Calculated properties

1. tetragonal ordered RbCl<sub>0.5</sub>Br<sub>0.5</sub> [#123], (110) facet, 14.5 Å thick film: PBE0@PBE calculated band gap 5.79 eV
2. MgSnAs2 [R3m], In substituting for Mg, 1 in 7: PBE (remark: doubtful: it includes the strain energy of another functional's geometry) substitution energy 0.36 eV
3. orthorhombic Zn<sub>4</sub>MgSeTe<sub>4</sub> [#44]: PET-OMat-S (machine-learned potential) formation energy -0.58 eV per atom
4. Sc2AlN3 [P4/nmm], Pb substituting for Al, 1 in 8: PBE lattice constant a 3.153 Å, lattice constant c 13.07 Å, mean distance from the doped site to its 6 nearest neighbours 2.287 Å, change in volume per atom 1.971 %
5. tetragonal HgCuZr<sub>4</sub> [#123]: PBE bulk modulus 101 GPa
6. Ca4SiBr4 [P-43m]: PET-OMAD-S (machine-learned potential) volume 34.4 Å³ per atom
7. tetragonal MgNa<sub>4</sub>Te<sub>2</sub>Br<sub>2</sub> [#139]: PET-MAD-S 1.6 (machine-learned potential) formation energy -1.33 eV per atom
8. orthorhombic Zr<sub>2</sub>HfCN<sub>2</sub> [#71], (001) facet, 19.6 Å thick film: vdW-DF-cx density of states within about 0.2 eV of the Fermi level 0.284 states/eV per atom
9. trigonal Hf<sub>3</sub>Sn<sub>3</sub>S<sub>6</sub>Te<sub>4</sub>Se<sub>2</sub> [#143]: PBE+D3(BJ) density of states within about 0.4 eV of the Fermi level 0.192 states/eV per atom, energy of mixing from SnHfS2Se2 and SnHfS2Te2 in the P3m1 structure 3.947 meV/atom
10. monoclinic Hf<sub>9</sub>Si<sub>9</sub>C<sub>16</sub>P<sub>2</sub> [#8], dopants close together: PBEsol (remark: doubtful) interaction energy of the pair (negative for attraction) 2.549 eV
11. orthorhombic Al<sub>4</sub>TaTi [#38], (010) facet, 7.8 Å thick film: PBEsol surface energy 1.95 J/m²
12. rhombohedral GaInSSe [#160], atomically thin sheet, 3-layer slab: r2SCAN (remark: doubtful) ionization energy 5.30 eV
13. Hf2Si [I4/mcm]: MACE-MPA-0 (machine-learned potential) volume 18.7 Å³ per atom
14. tetragonal ZnMg<sub>2</sub>CdSe<sub>4</sub> [#111]: WC bulk modulus 50 GPa
15. tetragonal CuPd<sub>3</sub> [#139], neutral Cu vacancy, copper-rich, 32 atoms/cell: r2SCAN (remark: doubtful: it includes the strain energy of another functional's geometry) formation energy 1.35 eV
16. NaLaTi2O6 [Amm2]: PBE0 calculated band gap 4.35 eV